Computed values

At the vdW-DF3-opt2 level, rhombohedral Pd$_3$CdMgSi (No. 160) (-0.8% uniaxial strain along [1-100]) shows a density of states within about 0.2 eV of the Fermi energy of 0.215 states/eV per atom, an E$_{strain}$ of 0.537 meV atom⁻¹ and an axial stress under uniaxial loading (tensile positive) of -1.190 GPa. According to HSE06, tetragonal GaCa$_2$Sr (No. 123) has a density of states within about 0.2 eV of the Fermi energy of 0.729 states/eV per atom, a VRH shear modulus G of 14.80 GPa, a Hill Young's modulus E$_H$ of 35.93 GPa, a single-crystal elastic constant C11 of 43.67 GPa, a single-crystal elastic constant C12 of 7.45 GPa and a single-crystal elastic constant C13 of 13.50 GPa. According to AM05, TiNiCuAl (F-43m) has a density of states within about 0.2 eV of the Fermi energy of 0.513 states/eV per atom and a mean Fermi speed of 3.112 10⁵ m/s. According to HSE06, cubic Ir$_7$Ti (No. 225) (+2% biaxial strain in the (001) plane) has a density of states within about 0.2 eV of the Fermi energy of 0.702 states/eV per atom, an E$_{strain}$ of 22.06 meV atom⁻¹ and an average in-plane normal stress (+ tensile, − compressive) of 12.19 GPa. At the optB88-vdW level, Ga2AlP2As (P-3m1) shows a density of states within about 0.2 eV of the Fermi energy of 0.468 states/eV per atom. According to rSCAN, hexagonal CuScSi (No. 194) (-0.8% biaxial strain in the (0001) plane) has a density of states within about 0.2 eV of the Fermi energy of 0.398 states/eV per atom, an E$_{strain}$ of 1.769 meV atom⁻¹ and an average in-plane normal stress (+ tensile, − compressive) of -2.046 GPa. At the PBEsol level, Hf$_2$CSn MAX phase (No. 194) (+4.5% shear strain between [1-100] and [0001]) shows a density of states within about 0.2 eV of the Fermi energy of 0.380 states/eV per atom, an E$_{strain}$ of 11.31 meV atom⁻¹ and a shear stress σ$_s$ of 4.638 GPa. At the HSE06 level, cubic V$_4$NbZr (No. 216) (+1% uniaxial strain along [111]) shows a density of states within about 0.2 eV of the Fermi energy of 1.409 states/eV per atom, an E$_{strain}$ of -0.579 meV atom⁻¹ and an axial stress under uniaxial loading (tensile positive) of -0.970 GPa. According to r2SCAN+rVV10, orthorhombic Co$_2$C (No. 58) has a density of states within about 0.2 eV of the Fermi energy of 0.876 states/eV per atom. At the PBEsol level, hexagonal ZnAgAl (No. 187) shows a density of states within about 0.2 eV of the Fermi energy of 0.405 states/eV per atom. At the r2SCAN-L level, tetragonal RhIrMo$_2$ (No. 123) shows a density of states within about 0.2 eV of the Fermi energy of 0.551 states/eV per atom and a mean Fermi speed of 6.653 10⁵ m/s. At the r2SCAN+SOC level, orthorhombic InZr$_2$B$_2$ (No. 65) shows a density of states within about 0.2 eV of the Fermi energy of 0.323 states/eV per atom. According to HSE06, MoNiAl2 (Fm-3m) (+2% biaxial strain in the (001) plane) has a density of states within about 0.2 eV of the Fermi energy of 0.676 states/eV per atom, a mean Fermi speed of 4.947 10⁵ m/s and an average in-plane normal stress (+ tensile, − compressive) of 5.290 GPa. According to optPBE-vdW, tetragonal La$_2$Mg$_3$Ca (No. 123) has a density of states within about 0.2 eV of the Fermi energy of 0.946 states/eV per atom, a free-carrier plasma energy averaged over all directions of 2.625 eV, an ab-plane unscreened plasma frequency of 2.614 eV, a Drude ħω_p (c-axis component) of 2.647 eV, a directionally averaged resistivity–mean free path product of 23.83 10⁻¹⁶ Ω m² and a basal-plane ρλ of 23.57 10⁻¹⁶ Ω m². According to r2SCAN, SbSO (I4/mmm) (+2% uniaxial strain along [110], other dimensions held) has a density of states within about 0.2 eV of the Fermi energy of 0.075 states/eV per atom, an E$_{strain}$ of 4.407 meV atom⁻¹ and an axial stress under uniaxial loading (tensile positive) of 3.934 GPa. According to HSEsol, D022 VNi3 (I4/mmm) (+1.5% biaxial strain in the (001) plane) has a density of states within about 0.2 eV of the Fermi energy of 0.347 states/eV per atom, a mean Fermi speed of 4.709 10⁵ m/s, an E$_{strain}$ of 5.342 meV atom⁻¹ and an average in-plane normal stress (+ tensile, − compressive) of 5.256 GPa.